First-principles data

[r2SCAN+rVV10] hexagonal wurtzite Zn0.67Mg0.33O(0001) slab between the Zr-terminated (111) surfaces of two ZrN electrodes shorted together, 8 cation planes thick, ordered alloy with zigzag chains of the rarer cation, rock-salt ZrN strained to fit the film, single domain, at the interface that the polarization points toward (remark: not checked against measurements; an interface reacted): film–electrode spacing, measured from the outermost cations to the first electrode plane = 3.15 Å, rumpling of the electrode's first atomic plane = 0.01 Å, net Bader charge on the half of the electrode adjacent to the interface = 12.08 e/nm², mean Bader charge on the outermost oxygen atoms of the film = -1.43 e, largest outward offset of the film's O from its terminal cation layer = 2.02 Å
[r2SCAN+rVV10] zero-bias junction of FE Hf0.5Zr0.5O2(001) (Pca2_1) with O-terminated RuO2(100) on both sides, 8 cation planes thick, ordered alloy, rutile RuO2 strained to fit the film, abrupt single-domain model, polarization counted from cubic fluorite, with 1/2 O added and 1/2 H added for each outermost cation at its top interface, polarized toward the top interface, at the interface that the polarization points toward (remark: not checked against measurements; the film reconstructed here): film–electrode spacing, measured from the outermost cations to the first electrode plane = 1.78 Å, rumpling of the electrode's first atomic plane = 0.60 Å, net Bader charge on the half of the electrode adjacent to the interface = -1.36 e/nm², mean Bader charge on the outermost hydrogen atoms of the film = 0.66 e, mean Bader charge on the outermost oxygen atoms of the film = -1.21 e, largest outward offset of the film's H from its terminal cation layer = 1.71 Å
[r2SCAN+rVV10] zero-bias junction of FE ZrO2(001) (Pca2_1) with Ti-terminated TiN(111) on both sides, 8 cation planes thick, rock-salt TiN strained to fit the film, abrupt single-domain model, polarization counted from cubic fluorite, with 1/2 O added for each outermost cation at its top interface, polarized toward the top interface, at the interface that the polarization points away from (remark: not checked against measurements): film–electrode spacing, measured from the outermost cations to the first electrode plane = 2.78 Å, rumpling of the electrode's first atomic plane = 0.17 Å, net Bader charge on the half of the electrode adjacent to the interface = 5.98 e/nm², mean Bader charge on the outermost oxygen atoms of the film = -1.41 e, largest outward offset of the film's O from its terminal cation layer = 1.64 Å
[r2SCAN+rVV10] W(110)/w-Zn0.67Mg0.33O(0001)/W(110) capacitor in short circuit, 8 cation planes thick, ordered alloy with zigzag chains of the rarer cation, bcc W strained to fit the film, single domain, at the interface that the polarization points toward (remark: not checked against measurements; the electrode is strained by up to 5.7%; an interface reacted; the film reconstructed here): film–electrode spacing, measured from the outermost cations to the first electrode plane = 2.56 Å, rumpling of the electrode's first atomic plane = 0.15 Å, net Bader charge on the half of the electrode adjacent to the interface = 0.24 e/nm², mean Bader charge on the outermost oxygen atoms of the film = -1.39 e, largest outward offset of the film's O from its terminal cation layer = 1.31 Å
[r2SCAN+rVV10] zero-bias junction of FE Hf0.5Zr0.5O2(001) (Pca2_1) with Ti-terminated TiN(111) on both sides, 8 cation planes thick, ordered alloy, rock-salt TiN strained to fit the film, single domain, polarization counted from cubic fluorite, with Al in place of all the outermost cations and 1/2 O removed for each outermost cation at its top interface, polarized away from the top interface, at the interface that the polarization points away from (remark: not checked against measurements; the film became distorted at an interface; the film reconstructed here): film–electrode spacing, measured from the outermost cations to the first electrode plane = 2.70 Å, rumpling of the electrode's first atomic plane = 0.21 Å, net Bader charge on the half of the electrode adjacent to the interface = 5.58 e/nm², mean Bader charge on the outermost oxygen atoms of the film = -1.52 e, largest outward offset of the film's O from its terminal cation layer = 1.56 Å
[r2SCAN+rVV10] Pd(111)/w-Zn0.67Mg0.33O(0001)/Pd(111) capacitor in short circuit, t = 8 cation planes, ordered alloy with the scarcer cation in zigzag chains, fcc Pd with in-plane lattice set to the film's, abrupt interfaces, single ferroelectric domain, interface that P points away from (remark: not checked against measurements): film–electrode spacing, measured from the outermost cations to the first electrode plane = 2.64 Å, rumpling of the electrode's first atomic plane = 0.18 Å, net Bader charge on the half of the electrode adjacent to the interface = 2.06 e/nm², mean Bader charge on the outermost oxygen atoms of the film = -1.26 e, largest outward offset of the film's O from its terminal cation layer = 0.57 Å
[r2SCAN+rVV10] zero-bias junction of FE ZrO2(001) (Pca2_1) with Ti-terminated TiC(111) on both sides, 8 cation planes thick, rock-salt TiC strained to fit the film, abrupt single-domain model, polarization counted from cubic fluorite, at the interface that the polarization points away from (remark: not checked against measurements; the film became distorted at an interface): film–electrode spacing, measured from the outermost cations to the first electrode plane = 2.95 Å, rumpling of the electrode's first atomic plane = 0.07 Å, net Bader charge on the half of the electrode adjacent to the interface = 5.97 e/nm², mean Bader charge on the outermost oxygen atoms of the film = -1.39 e, largest outward offset of the film's O from its terminal cation layer = 1.76 Å
[r2SCAN+rVV10] Mo(110)/w-Al0.67Sc0.33N(0001)/Mo(110) capacitor in short circuit, 8 cation planes thick, ordered alloy with zigzag chains of the rarer cation, bcc Mo strained to fit the film, abrupt single-domain model, with Sc in place of all the outermost cations at its top interface, polarized away from the top interface, at the interface that the polarization points toward (remark: not checked against measurements): film–electrode spacing, measured from the outermost cations to the first electrode plane = 2.59 Å, rumpling of the electrode's first atomic plane = 0.33 Å, net Bader charge on the half of the electrode adjacent to the interface = -3.32 e/nm², mean Bader charge on the outermost nitrogen atoms of the film = -2.21 e, largest outward offset of the film's N from its terminal cation layer = -0.42 Å
[r2SCAN+rVV10] ferroelectric t-PbZr0.5Ti0.5O3(001) (P4mm) between (001)-oriented iridium plates with no voltage across them, 17 cation planes thick, ending in PbO, ordered alloy, fcc Ir strained to fit the film, abrupt single-domain model, at the interface that the polarization points away from (remark: not checked against measurements): film–electrode spacing, measured from the outermost cations to the first electrode plane = 2.61 Å, rumpling of the electrode's first atomic plane = 0.19 Å, net Bader charge on the half of the electrode adjacent to the interface = 1.27 e/nm², mean Bader charge on the outermost oxygen atoms of the film = -1.08 e, largest outward offset of the film's O from its terminal cation layer = 0.63 Å
[r2SCAN+rVV10] a shorted capacitor of polar (Pca21) Hf0.5Zr0.5O2 (111) between Rh(111) electrodes, 6 cation planes thick, ordered alloy, fcc Rh strained to fit the film, abrupt single-domain model, polarization counted from cubic fluorite, with 1/2 H added for each outermost cation at its top interface, polarized toward the top interface, at the interface that the polarization points away from (remark: not checked against measurements): film–electrode spacing, measured from the outermost cations to the first electrode plane = 2.87 Å, rumpling of the electrode's first atomic plane = 0.13 Å, net Bader charge on the half of the electrode adjacent to the interface = 0.97 e/nm², mean Bader charge on the outermost oxygen atoms of the film = -1.22 e, largest outward offset of the film's O from its terminal cation layer = 0.98 Å